crystal & space group & system & theory & lowest optical phonon at the zone centre (negative if imaginary) [cm⁻¹] \\
\hline
AlB2-type HfB₂ & No. 191 & +1.6% equibiaxial strain in (0001) & MACE-MPA-0 (machine-learned potential) & 363.4 \\